Calculated properties

Cu (111), bare, inhibitor layer of ethanol (bound by EtOH → C2H5O* + ½ H2), surface cell area 1.48 nm² | RPBE//r2SCAN+rVV10 (remark: r2SCAN+rVV10 missed its lab check on layers' densities and losses) | coverage-dependent reaction energy per added molecule (4 to 4.7 molecules per nm²) 1.10 eV | coverage-dependent reaction energy per added molecule (4.7 to 5.4 molecules per nm²) 1.48 eV